Q: What does DFT (LDA) give for Cr3Si [Fm-3m]?
A: The density of states within about 0.2 eV of the Fermi level is 1.063 states/eV per atom, the mean Fermi velocity is 2.738 10⁵ m/s, the largest spin moment on one atom is 0.000 μB and the spin polarisation near the Fermi level is -1.04 %.